At the DFT (PBEsol) level, a neutral vacant As site (Vac_As) in AuK₂AsS₄ (P2₁/m, no. 11) (pure-element reservoirs, 32-atom supercell) shows an E_f of 1.45 eV. According to HSE06 hybrid DFT, the (101) surface of SrNi4Sn2 (I4/mcm) (10.9 Å film) has a computed energy band gap of 0.00 eV.